Computed values

[r²SCAN with HSE06 band edges] Cu10Te4S13 in Cm, H_i center: (0/+) level relative to the valence band maximum = 0.87 eV, (0/+) level's depth below the conduction band minimum = 0.38 eV, (−/0) level relative to the valence band maximum = 1.03 eV, (−/0) level's depth below the conduction band minimum = 0.22 eV
[r²SCAN+U] BaFe2(P2O7)F2(010) surface in Pmmn, a half layer of Fe termination above O, from the bulk band edges: VBM depth below vacuum = 5.34 eV
[HSE] β-yttrium fluoride, S_F center, 4c position, (x, y, z) = (0.48, 0.25, 0.91) (remark: further charges may be stable): PL FWHM (300 K, hole capture, initial charge -1) = 0.71 eV
[r²SCAN] Y6Pd2Ag in Immm, neutral V_Y center, lattice site 8l, (x, y, z) = (0, 0.31, 0.24), yttrium-rich environment: energy of formation with atoms fixed at their unrelaxed positions = 2.21 eV, total magnetic moment change ΔM = 0.0 μB
[r²SCAN] Fe5B2P in I4/mcm, neutral V_B center, under boron-rich conditions: formation enthalpy = 1.10 eV
[r²SCAN on a learned potential's paths] Y3SbO7 in Cmcm, yttrium vacancy migration, ion charge: 3, path: the easiest that leads in all three directions: E_m (3D) = 2.98 eV
[r²SCAN+rVV10] PuB2O6 in C2: exfoliation energy (E_exf) = 19.0 meV/Å^2, energy per atom required to isolate a layer from the bulk = 55 meV atom⁻¹, monolayer ionization energy = 7.63 eV, monolayer electron affinity = 6.08 eV
[r²SCAN+U] SrNi4O8 in R-3m: first-neighbor distance r(Ni–O) = 1.87 Å, first-neighbor distance r(Sr–O) = 2.52 Å
[r²SCAN+rVV10] Mg2AuGaSe4(001) surface in I-42m, a half layer of Mg termination above 2 Se: occupied surface-state energy referenced to the valence band top = 0.18 eV, directionally averaged tensile surface stress = 0.2 N/m
[r²SCAN with HSE06 band edges] Mg3HgS4 in Pmn21, interstitial S, in the growth that favours it most (remark: further charges may be stable): formation energy with the Fermi level at midgap = 1.29 eV
[r²SCAN] Sr4CaMn2O6S2 in P-4m2, Ca and Sr on each other's sites, charge: 0: formation energy of a close antisite pair = 0.23 eV
[r²SCAN with HSE06 band edges] Hg2P2O7·2H2O in P-1, In on Hg's site, site 2i at 0.26 0.64 0.26, in equilibrium with the phases into which the crystal would decompose (remark: further charges may be stable): energy of formation for net charge +1 with the electron chemical potential at the VBM = -1.75 eV, energy of formation for net charge 0 with the electron chemical potential at the VBM = 1.31 eV